DFT results

Formula	Symmetry	Case	Functional	Remark	Result
pristine W(110)	-	reaction MoF6 → MoF5* + F* at a full inhibitor layer of 3-hexyne (bound by hexyne → C6H9* + ½ H2; 3.4 per nm²), less one molecule per cell,, 1.48 nm² of surface per supercell	rev-vdW-DF2//r2SCAN+rVV10	not checked against measurements; an unconfirmed saddle	transition-state energy relative to the separated reactants -2.45 eV; E$_a$ from the adsorbed state 0.13 eV; ΔE$_{TS}$ = E$_{TS}$(with inhibitor) − E$_{TS}$(without inhibitor), best site on each surface 0.16 eV
pristine Ir(111)	-	reaction MoCl5 → MoCl4* + Cl*, 1.02 nm² of surface per supercell	r2SCAN+rVV10	this method missed its lab check on barriers	E$_a$ from the adsorbed state 0.14 eV; transition-state energy relative to the separated reactants -4.01 eV
amorphous SiO$_2$ network averaging 1/6 OH group per Si atom (model stoichiometry Si$_{36}$O$_{75}$H$_6$)	-	reaction Si-OH + H2O → Si-OH + H2O of one molecule with one Si-OH bond, at one 1.6 Å bond picked as typical, with the attacked Si bonded to 4 O, and the leaving O to 1 H and 1 Si at an angle of 126° to the bond, with the molecule beside it, before it reacts	r2SCAN+rVV10	the glass is a bond-switching model; other bonds change too	atoms-in-molecules (AIM) charge on the Si undergoing attack 3.26 e; Bader charge on the leaving O atom -1.45 e; Bader charge of the oxygen from the molecule -1.32 e; QTAIM charge of the transferred H atom 0.64 e
0.781 at.% As-substituted Ge (Fd-3m, impurity density 3.4×10²⁰ cm⁻³)	-	neutral dopants in a periodic supercell, undoped r2SCAN lattice parameters, without SOC, CBM taken at L	TASK on r2SCAN geometries	not checked against measurements	VBM energy of the doped crystal relative to the pristine VBM, after alignment at the host cores -0.032 eV; Bloch spectral weight of the VB edge 99 %; As-projected weight of the valence-band edge 0.6 %; CBM shift upon doping, with host-core alignment -0.059 eV; Bloch spectral weight of the CB edge 95 %; As character at the bottom of the conduction band 1.3 %
InGaZnO$_4$ in the amorphous phase	-	Ga atom (bonded to 5 O at 1.86 to 2.11 Å), quenched, defect-free, sample ID 6	HSE06 on r2SCAN geometries	such values missed their lab check; a learned potential made the glass	⁷¹Ga quadrupole coupling constant (C_Q) 22.5 MHz
process CF$_3$I(g) + e⁻ → CF$_3$(g) + I⁺(g) + 2e⁻	-	-	r2SCAN-D4//ωB97X-D3(BJ)	-	0 K thermochemical threshold energy 12.56 eV
Gd+Ta co-substituted Hf$_{0.5}$Zr$_{0.5}$O$_2$ with the tetragonal P42/nmc structure (cation-site fractions: 12.5% Gd, 12.5% Ta)	-	σ = 0, single SQS configuration, Hf$_{12}$Zr$_{12}$Gd$_4$Ta$_4$O$_{64}$	DFT (LDA)	the same calculation in r2SCAN+rVV10 missed its lab check	mean strain-clamped static permittivity, electronic plus ionic 34.3; lowest principal clamped static permittivity ε^S 25.2; middle principal static relative permittivity at fixed strain 37.8; largest principal static dielectric constant at fixed strain 39.9
BaNi12B6	R-3m	r2SCAN structure	LAK	-	G/A (ballistic) across (0001) 0.428 ×10¹⁵ S/m²; G/A (ballistic) across (10$\bar{1}$0) 0.502 ×10¹⁵ S/m²; G/A (ballistic) across (11$\bar{2}$0) 0.492 ×10¹⁵ S/m²; G/A (ballistic) across (10$\bar{1}$1) 0.456 ×10¹⁵ S/m²
initially bare Mo(100), after adsorbing 1.3 Cl per nm²	-	removal of one surface atom as Mo(g), 0.79 nm² cell	rev-vdW-DF2//r2SCAN+rVV10	not checked against measurements; a rebuilt layer, which a real surface needn't reach; an upper bound; r2SCAN+rVV10's magnetism here may be an artefact	energy cost of removal at the easiest site found, with any ligands abstracted from the surface 7.07 eV
gaseous AlH2(CH3)	-	10 Pa partial pressure, N$_2$ buffer gas at 100 Pa	unimolecular rate theory on ωB97M-V//PBE0-D3(BJ)	this method missed its lab check on main-group rates	log10 of the total unimolecular decomposition rate constant in s⁻¹ at 100 °C, one-step channels -27.5; log10 of the total unimolecular decomposition rate constant in s⁻¹ at 200 °C, one-step channels -18.9; log10 of the total unimolecular decomposition rate constant in s⁻¹ at 300 °C, one-step channels -13.3; log10 of the total unimolecular decomposition rate constant in s⁻¹ at 400 °C, one-step channels -9.3; temperature at which the overall one-step unimolecular dissociation rate reaches 0.01 s⁻¹ 710 °C
gaseous InCl2(NSi2H6)	-	name: dichloro(disilylamido)indium	ωB97X-D3(BJ)	-	shortest distance from the central indium atom to a ligand chlorine atom 2.288 Å; maximum In–Cl distance (central atom to ligand) 2.298 Å; In–N distance 1.997 Å; θ_Cl-In-Cl 119 °; smallest ∠(Cl–In–N) 116 °; maximum Cl-In-N angle 125 °
bare (100) face of TiN	-	MoO2Cl2 adsorbed on a full inhibitor layer of butyltrihydroxysilane (bound by Si(nBu)(OH)3 → SiC4H11O3* + ½ H2; 5.6 per nm²), 10 Pa gas pressure, 1.78 nm² cell	transition-state theory on optB88-vdW//r2SCAN+rVV10	not checked against measurements; with estimated vibrations	log₁₀ of the equilibrium fractional surface coverage of the undissociated molecule at 400 °C, reactions excluded -9.9
a-MoO$_3$ surface (4.1 OH nm⁻²) representing the native oxide of molybdenum	-	methoxo(methyl)bis(methylcyclopentadienyl)hafnium adsorbed, 10 Pa gas pressure, 1.46 nm² cell	transition-state theory on optB88-vdW//r2SCAN+rVV10	not checked against measurements; a lower, reacted state exists; an electron probably moves on adsorption; one patch of a glass that a learned potential made	log₁₀ of the equilibrium fractional surface coverage of the undissociated molecule at 250 °C, reactions excluded -3.0
CH$_3$NCH$_2$* → CH$_3$NCH* + H* on Al/Ni-terminated NiAl(110)	-	-	rev-vdW-DF2	this method missed its lab check	transition-state energy relative to the adsorbed reactant 0.41 eV; E$_{TS}$ relative to the gas-phase reactant -0.74 eV
amorphous Ga2O3	-	O atom (bonded to 3 Ga; 3.22 Å from the defect) at an O vacancy holding one H (charge -1; as H on metal; the missing O was bonded to 3 Ga; nearest metals Ga at 1.5 Å, Ga at 1.7 Å, Ga at 2.2 Å, Ga at 2.9 Å and Ga at 3.4 Å)	DFT-r2SCAN	not checked against measurements; a learned potential made the glass; metals trap two of the electrons, and in HSE06 such forms are almost never as stable as charge +1; includes a lasting rearrangement of the glass; without the cell's charged background, about 0.2 eV higher per unit of positive charge; with the core hole its sign may differ	O 1s binding energy shift in the initial-state approximation, relative to the O mean in the pristine film 0.70 eV; initial-state O 1s core-level binding energy shift relative to the same atom in the defect-free structure 0.06 eV
tantalum disilicide	P6$_2$22, No. 180	Co$_{Si}$	optB86b-vdW on r2SCAN geometries	not checked against measurements	defect formation energy of dissolved Co, chemical potentials fixed by bulk Co and bulk Si 0.86 eV